Calculated properties

LuPd (110)/hexagonal Si3N4 (10-10) interface by r²SCAN+rVV10 → minimum atom–atom distance between film and substrate 2.17 Å, interface dipole potential -2.26 eV
Fd-3m LiGa(111) on I-42m Cu2ZnGeS4(001) by r²SCAN+rVV10 → minimum atom–atom distance between film and substrate 2.33 Å, interface dipole potential -1.05 eV
Nb6C5 (110)/Bi2Se3 (0001) interface by r²SCAN+rVV10 → minimum atom–atom distance between film and substrate 2.40 Å, interface dipole potential -1.71 eV
RuO2 (100)/cubic HfO2 (111) interface by r²SCAN+rVV10 → minimum atom–atom distance between film and substrate 1.89 Å, interface dipole potential 0.03 eV
Ir2P (100)/ZnTe (100) interface by r²SCAN+rVV10 → minimum atom–atom distance between film and substrate 2.52 Å, interface dipole potential -0.80 eV
Fd-3m YPt2(110) on R-3c LaAlO3(10-14) by r²SCAN+rVV10 → minimum atom–atom distance between film and substrate 2.14 Å, interface dipole potential -0.05 eV
Pm-3m PrHg(110) on Cmcm AgCuS(010) by r²SCAN+rVV10 → minimum atom–atom distance between film and substrate 2.66 Å, interface dipole potential -1.83 eV
MoSi2 (101)/GaSb (110) interface by r²SCAN+rVV10 → minimum atom–atom distance between film and substrate 2.42 Å, interface dipole potential 1.14 eV